Computed values

We ran r2SCAN+U on Ni$_2$O(BO$_3$) (Pnma) and found that its effective mass of electrons is 3.10 m₀.

When SrMn$_2$P$_2$ (I4/mmm) is calculated with DFT-r2SCAN, the avg. Bader charge (Sr) is 1.49 e, the avg. Bader charge (Mn) is 0.79 e and the avg. Bader charge (P) is -1.53 e.

We ran DFT-r2SCAN on YCu4Zn (F-43m) and found that its ratio of absorption cross-section to particle volume for a small sphere suspended in water at wavelengths of 400 to 700 nm is 17 μm²/μm³ and its ratio of absorption cross-section to particle volume for a small sphere suspended in water at wavelengths of 700 to 1350 nm is 4.5 μm²/μm³.

When (H$_3$O)$_2$SnCl$_6$·8H$_2$O (P2$_1$/c) is calculated with r2SCAN+rVV10, the energy spacing of the two uppermost valence bands is 0.00 eV.

We ran DFT-r2SCAN on Hf3Pt12Al (P4/mmm) and found that its plasma frequency is 2.51 eV, its square root of the mean-square Fermi velocity is 3.67 ×10⁵ m/s, its λ × ρ$_0$ is 32.2 ×10⁻¹⁶ Ω m², its lowest plasma frequency ω$_p$ is 2.18 eV, its Drude plasma energy (maximum over directions) is 2.66 eV and its product of resistivity and electron mean free path along the most favourable axis is 29.4 ×10⁻¹⁶ Ω m².

When CoTiTe$_2$ (Cmce) is calculated with r2SCAN+rVV10, the abs(m$_{spin}$) on Co (SOC) is 1.31 μB, the abs(m$_{spin}$) on Ti (SOC) is 0.34 μB and the total spin mag. moment incl. SO coupling is 0.99 μB per formula unit.

When ordered Hf$_{1.5}$Ti$_{0.5}$Cu (P4mm) is calculated with DFT-r2SCAN, the L* (CIELAB colour) is 79, the colour parameter a* is 0.00, the CIELAB b* is 0.00 and the chroma C* is 0.00.

We ran DFT-r2SCAN on Nb$_2$CrSi$_2$ (P4/mbm) and found that its magnetic moment per atom is 0.48 μB per atom.

When KTaP2O6(P2O7) (P212121) is calculated with DFT-r2SCAN, the electron mass parallel to the b-axis is 4.1 m₀ and the electron effective mass m$_e$* along the a direction is 13 m₀.

When C$_{10}$H$_{12}$O$_2$ (P$\bar{1}$) is calculated with r2SCAN+rVV10 shifted to the HSE06 gap, the principal refractive index at 589 nm (axis inclined 43° to c) is 1.56, the refractive index n at 41° from [100] (λ = 589 nm) is 1.64 and the refractive index at 589 nm in a direction 12° from the b axis is 1.73.

When Cs$_2$Li$_2$NpSe$_4$ (C2/m) is calculated with r2SCAN+rVV10, the 5p orbital population per Cs atom (occupied states) is 6.0, the cesium 5p band centre (filled states only, valence band top at zero) is -8.12 eV, the 6d orbital population per Np atom (occupied states) is 2.3, the 5f orbital population per Np atom (occupied states) is 3.9, the neptunium 5f band centre (filled states only, valence band top at zero) is -0.62 eV and the 4p orbital population per Se atom (occupied states) is 4.9.

When FrGeAt$_3$ (R3m) is calculated with r2SCAN shifted to the HSE06 gap with spin–orbit coupling, the computed optical absorption onset relative to E$_g$ is 0.08 eV, the direct absorption onset at α = 10 μm⁻¹ is 1.24 eV, the coefficient of direct absorption for 589 nm light is 31 per μm and the ideal solar cell efficiency for a 0.5 μm thick absorber with direct absorption only is 11.2 %.

When MnSnSbO$_6$ (C2/c) is calculated with r2SCAN+U, the 5s orbital population per Sb atom (occupied states) is 0.7, the antimony 5s band centre (filled states only, valence band top at zero) is -8.44 eV, the 5p orbital population per Sb atom (occupied states) is 1.0, the antimony 5p band centre (filled states only, valence band top at zero) is -4.97 eV, the 2p orbital population per O atom (occupied states) is 5.0 and the oxygen 2p band centre (filled states only, valence band top at zero) is -2.94 eV.

When TaCuZn (I4mm) is calculated with DFT-r2SCAN, the maximum ρλ over the transport axes is 16.0 ×10⁻¹⁶ Ω m².

When Na2ZrSeS2 (C2/m) is calculated with DFT-r2SCAN, the average Bader volume of Na is 9.2 Å3, the average Bader volume of Zr is 12.9 Å3, the average Bader volume of Se is 36.4 Å3 and the average Bader volume of S is 32.5 Å3.

When Co$_2$CrTi$_3$(PO$_4$)$_6$ (R3) is calculated with r2SCAN+U, the VB1–VB2 splitting in the spin channel of the VBM is 1.97 eV and the energy distance to the opposite-spin VBM is 2.58 eV.

When Sr$_2$TaVO$_6$ (I4/m) is calculated with r2SCAN+U, the V/N is 12.4 Å³/atom.

When HfTi2TaN4 (P2/m) is calculated with DFT-r2SCAN, the R at λ = 450 nm is 64 %, the R at λ = 550 nm is 84 %, the R at λ = 633 nm is 90 % and the R at λ = 650 nm is 90 %.

When BaIn$_3$Ga (Cmcm) is calculated with DFT-r2SCAN, the bulk modulus B is 43 GPa.

When MnPt$_2$Cu$_6$ (C2/m) is calculated with DFT-r2SCAN, the distance between nearest copper atoms is 2.50 Å and the Mn–Pt nearest-neighbor distance is 2.60 Å.

We ran r2SCAN+rVV10 on BaSnAs$_2$ (I$\bar{4}$2d) and found that its m$_e$* (∥ ab) is 0.38 m₀ and its m$_e$*[001] is 0.69 m₀.

When ScZrZnIn (Pmmm) is calculated with DFT-r2SCAN, the 3d orbital population per Sc atom (occupied states) is 1.9, the normalized first moment of the occupied Sc 3d projected density of states about E$_F$ is -1.59 eV, the 4d orbital population per Zr atom (occupied states) is 3.4, the normalized first moment of the occupied Zr 4d projected density of states about E$_F$ is -1.63 eV, the 3d orbital population per Zn atom (occupied states) is 9.9 and the normalized first moment of the occupied Zn 3d projected density of states about E$_F$ is -7.16 eV.

We ran DFT-r2SCAN on Ba2PdZn3Sn4 (P-4m2) and found that its L* (CIELAB colour) is 79, its colour parameter a* is -5, its CIELAB b* is 1 and its chroma C* is 5.

We ran DFT-r2SCAN on Ba$_2$Ga$_5$Sn$_3$ (P$\bar{4}$m2) and found that its average Bader volume of Ba is 28.2 Å3, its average Bader volume of Ga is 23.6 Å3 and its average Bader volume of Sn is 30.1 Å3.